| Compound | System | Theory | Remark | Energy of the heaped or upright form less the flat-lying form [eV] |
|---|---|---|---|---|
| supported Pt_3 cluster on the θ-TaN(0001) surface with a complete NH layer in the next N positions | unreacted with the surface | PBEsol | the same calculation in r2SCAN+rVV10 missed its lab check; rests on an intact structure that is metastable against reacting with the surface; an idealized termination | -1.30 |
| 6-atom Mn cluster on the Ir(111) surface | unreacted with the surface | PBEsol | the same calculation in r2SCAN+rVV10 missed its lab check; the heaped form may be barely stable, or a saddle | 1.34 |
| a 3-atom Sb cluster on bare rutile TiO2(110) | unreacted with the surface | PBEsol | the same calculation in r2SCAN+rVV10 missed its lab check; depends on the slab's thickness | 1.03 |
| Nb 6-atom cluster on α-cristobalite SiO₂(101) with 4.9 F per square nanometre | unreacted with the surface | PBEsol | the same calculation in r2SCAN+rVV10 missed its lab check; may include a change of the surface itself; rests on an intact structure that is metastable against reacting with the surface | -3.27 |
| 5-atom Mn cluster on β-Si₃N₄(101̄0) with 4.5 NH₂ and 4.5 NH per nm² | unreacted with the surface | r2SCAN+rVV10 | this method missed its lab check; the flat form isn't level | -1.19 |
| Sb_2/F-TiN(111) (full F layer on the next N sites) | unreacted with the surface | r2SCAN+rVV10 | this method missed its lab check; an idealized termination | 0.06 |
| a 4-atom In cluster on bare CoSi2(111), ending in a Si-Co-Si trilayer | unreacted with the surface | r2SCAN+rVV10 | this method missed its lab check | 0.24 |
| 2-atom Mg cluster on the bare GaAs(110) surface | unreacted with the surface | rev-vdW-DF2 | the same calculation in r2SCAN+rVV10 missed its lab check | 0.57 |
| Au_2/ML-MoTe₂ (ML = monolayer) | unreacted with the surface | r2SCAN+rVV10 | this method missed its lab check | -0.09 |
| 3-atom Al cluster on the bare RuO₂(110) surface | unreacted with the surface | r2SCAN+rVV10 | this method missed its lab check; rests on an intact structure that is metastable against reacting with the surface; the slab's magnetism may be an artefact | 1.57 |
| Au_4/ML-MoSe₂ (ML = monolayer) | unreacted with the surface | r2SCAN+rVV10 | this method missed its lab check; the flat form isn't level | -0.94 |
| supported Sn_6 cluster on W(110) with a half-monolayer (2×1) adlayer of O in 3-fold hollows | unreacted with the surface | r2SCAN+rVV10 | this method missed its lab check; the flat form isn't level | 0.70 |
| 6-atom Re cluster on the Rh(111) surface | unreacted with the surface | RPBE | the same calculation in r2SCAN+rVV10 missed its lab check | 0.51 |